Simulation summary

Compound, Space group, Case, Theory, Remark, Result
MgCoGa2, -, "(010) film, about 7 Å thick (on the ordered crystal's own axes), with Sn for the outermost Ga", DFT-PBEsol, -, density of states within about 0.2 eV of the Fermi level 0.685 states/eV per atom
TiNbO₄, -, "film with its surfaces parallel to the (110) planes, about 7 Å thick ({100} on the underlying tetragonal axes), with S for the outermost O", DFT-PBEsol, -, density of states within about 0.2 eV of the Fermi level 0.475 states/eV per atom
SrMg₄Ga₂, No. 65, "(100) surface plane, 6.8 Å film", hybrid DFT (HSE06), -, density of states within about 0.2 eV of the Fermi level 0.635 states/eV per atom
Ni₄Cu₃Al, No. 139, "(100) surface plane, 7.2 Å film", hybrid DFT (HSE06), -, density of states within about 0.2 eV of the Fermi level 0.319 states/eV per atom
BaRh₂Sb, No. 166, -, hybrid DFT (HSE06), -, density of states within about 0.2 eV of the Fermi level 0.284 states/eV per atom; mean Fermi velocity 5.444 10⁵ m/s
CaAu₂AgAl₂, No. 164, "(112̄0) surface plane, 8.9 Å film", TM, -, density of states within about 0.2 eV of the Fermi level 0.432 states/eV per atom
MoSi2-type Au₂Al, -, "(100) surface plane, 10.0 Å film", vdW-DF-cx, -, density of states within about 0.2 eV of the Fermi level 0.337 states/eV per atom
Pt2Au, I4/mmm, "(110) surface, 7.9 Å film", HSEsol, -, density of states within about 0.2 eV of the Fermi level 0.670 states/eV per atom
Y₂CoAl₄Ge₂, -, "film with its surfaces parallel to the (001) planes, about 10 Å thick (on the ordered crystal's own axes), with Sc for the outermost Y", LDA+SOC, -, density of states within about 0.2 eV of the Fermi level 0.601 states/eV per atom
Ru₂AuAl₃, No. 123, "(110) surface plane, 4.3 Å film", DFT-PBEsol, -, density of states within about 0.2 eV of the Fermi level 0.923 states/eV per atom
BaZrP₂, No. 166, "(112̄0) surface plane, 5.9 Å film", TM, -, density of states within about 0.2 eV of the Fermi level 0.568 states/eV per atom
Zn2InSb2, P-3m1, "(10-11) surface, 13.4 Å film", DFT-PBEsol, -, density of states within about 0.2 eV of the Fermi level 0.373 states/eV per atom
TaMo₃, No. 129, "(001) surface plane, 12.7 Å film", DFT (r2SCAN), -, density of states within about 0.2 eV of the Fermi level 1.272 states/eV per atom
YZrBi, I4/mmm, "(100) surface, 8.5 Å film", HSE03+SOC, -, density of states within about 0.2 eV of the Fermi level 1.110 states/eV per atom
Y6Rh5Ga, Immm, "(001) surface, 7.2 Å film", DFT (r2SCAN), -, density of states within about 0.2 eV of the Fermi level 0.675 states/eV per atom
Pt₅Sn, No. 12, "(100) surface plane, 4.2 Å film", DFT (r2SCAN), -, density of states within about 0.2 eV of the Fermi level 1.405 states/eV per atom
Ti₂Ga₃, No. 83, -, hybrid DFT (HSE06), -, density of states within about 0.2 eV of the Fermi level 0.386 states/eV per atom
Ag5In4, P-1, -, r2SCAN+D3(BJ), -, density of states within about 0.2 eV of the Fermi level 0.310 states/eV per atom
Sn₃Te, No. 123, -, DFT (LDA), -, density of states within about 0.2 eV of the Fermi level 0.460 states/eV per atom
Zr4GeC2As, -, "(11-20) film, about 8 Å thick, with Sc for the outermost Zr", hybrid DFT (HSE06), -, density of states within about 0.2 eV of the Fermi level 0.291 states/eV per atom
Sc₃Pt₂In, No. 123, "(101) surface plane, 6.3 Å film", DFT-PBEsol, doubtful, density of states within about 0.2 eV of the Fermi level 0.973 states/eV per atom
LaY₂In₆, No. 191, "(101̄0) surface plane, 14.7 Å film", DFT-PBEsol, doubtful, density of states within about 0.2 eV of the Fermi level 0.627 states/eV per atom
BaCoSi₂, No. 59, -, vdW-DF3-opt1, -, density of states within about 0.2 eV of the Fermi level 0.542 states/eV per atom
MoPAs, No. 12, -, HLE17, -, density of states within about 0.2 eV of the Fermi level 0.274 states/eV per atom